C in Fd-3m, F on C's site, charge +1 | DFT-PBEsol (remark: from a small supercell, whose images affect the defect strongly) | d(F–C) to the closest C atom 1.54 Å | F–C stretching force constant for the nearest C atom -3.0 eV/Å² | distance from F to each of its 2nd to 4th closest C neighbours 1.89 Å | bond-stretching force constant between fluorine and each of its 2nd to 4th closest carbon atoms 0.8 eV/Å²